Calculated properties

At the r2SCAN meta-GGA level, Nb7C6 (R-3m) shows a G-modulus of 166 GPa and an elastic modulus of 416 GPa. According to r2SCAN+U, Bi4W2TeO15 (C2/c, monoclinic) has a G-modulus of 48 GPa and an elastic modulus of 120 GPa. At the r2SCAN meta-GGA level, NaCrTiO4 (P21/c, monoclinic) shows a G-modulus of 94 GPa and an elastic modulus of 235 GPa. According to r2SCAN meta-GGA, B14O (R3m) has a G-modulus of 130 GPa and an elastic modulus of 315 GPa. According to r2SCAN+U, CdMnTeO6 (P312, trigonal) has a G-modulus of 59 GPa and an elastic modulus of 155 GPa. According to r2SCAN meta-GGA, Zr6Os4Hg3 (I4/mmm, tetragonal) has a G-modulus of 55 GPa and an elastic modulus of 145 GPa. At the r2SCAN meta-GGA level, ThOs2P2 (C2/c, monoclinic) shows a G-modulus of 56 GPa and an elastic modulus of 153 GPa. According to r2SCAN meta-GGA, LaNi4Ir (Cmmm, orthorhombic) has a G-modulus of 70 GPa and an elastic modulus of 183 GPa. At the GGA-PBEsol level, Co3CuGe4 (Pm) shows a G-modulus of 74 GPa and an elastic modulus of 191 GPa. According to r2SCAN meta-GGA, ZrZnGa22As24 (I-4m2, tetragonal) has a G-modulus of 42 GPa and an elastic modulus of 105 GPa. At the r2SCAN+D4 level, CuBi2Sb2 (R-3m, rhombohedral) shows a G-modulus of 11 GPa and an elastic modulus of 29 GPa. According to GGA-PBEsol, B20 PtGa has a G-modulus of 63 GPa and an elastic modulus of 170 GPa. According to r2SCAN meta-GGA, Zr3Nb2Ga3 (P63/mcm, hexagonal) has a G-modulus of 81 GPa and an elastic modulus of 203 GPa. At the r2SCAN meta-GGA level, HfCo2Si2 (I4/mmm, tetragonal) shows a G-modulus of 123 GPa and an elastic modulus of 308 GPa. At the r2SCAN meta-GGA level, Ta6Au5C4 (P-3m1, trigonal) shows a G-modulus of 89 GPa and an elastic modulus of 234 GPa. At the r2SCAN+D4 level, metaarsenic acid (P1, triclinic) shows a G-modulus of 38 GPa and an elastic modulus of 98 GPa. According to r2SCAN+rVV10, BeSiAs2 (Pca21, orthorhombic) has a G-modulus of 64 GPa and an elastic modulus of 153 GPa. According to r2SCAN meta-GGA, W2Tc3 (P42/mnm, tetragonal) has a G-modulus of 118 GPa and an elastic modulus of 315 GPa. At the r2SCAN+rVV10 level, YBi2ScO8 (C2/c, monoclinic) shows a G-modulus of 67 GPa and an elastic modulus of 173 GPa. At the GGA-PBEsol level, Zr3TaN4 (Pm-3m, cubic) shows a G-modulus of 160 GPa and an elastic modulus of 406 GPa. According to r2SCAN meta-GGA, BiHf3N2 (P63/mmc, hexagonal) has a G-modulus of 55 GPa and an elastic modulus of 148 GPa. According to r2SCAN+rVV10, In2TeO6 (P321) has a G-modulus of 68 GPa and an elastic modulus of 181 GPa. According to r2SCAN meta-GGA, Ta9C2N7 (R-3m) has a G-modulus of 248 GPa and an elastic modulus of 602 GPa. At the r2SCAN meta-GGA level, Ta2IrAl3 (P63/mmc, hexagonal) shows a G-modulus of 119 GPa and an elastic modulus of 299 GPa.